Computed values

SiH(NMe2)3 adsorbed on amorphous SiO2 with 4.1 Si-CH3 per nm², molecular adsorption, coverage 0.69 nm⁻² by HSE06-D3//r²SCAN+rVV10 (remark: not checked against measurements; one small patch, and a learned potential made the glass) -> adsorption energy (negative if bound) -0.77 eV